DFT results

Q: What does PBEsol give for RbAu3S2 in P-3m1?
A: The lowest optical phonon frequency at Γ (imaginary shown as negative) is 43.57 1/cm, the average high-frequency dielectric constant is 6.516 and the n$_{avg}$ (long-wavelength limit, mean over directions) is 2.553.

Q: What does r2SCAN give for chalcopyrite lithium indium ditelluride in I-42d, no. 122 (+1.6% (110) biaxial strain)?
A: The lowest optical phonon frequency at Γ (imaginary shown as negative) is 46.37 1/cm, the average high-frequency dielectric constant is 6.382 and the n$_{avg}$ (long-wavelength limit, mean over directions) is 2.526.

Task: estimate the HSE06 result for Sr$_3$MgN in Pm-3m, no. 221.
Answer: lowest optical phonon frequency at Γ (imaginary shown as negative) 93.03 1/cm

Q: What does PBEsol+D3 give for BiAlF6 in R-3 (at 8 GPa)?
A: The lowest optical phonon frequency at Γ (imaginary shown as negative) is 98.46 1/cm.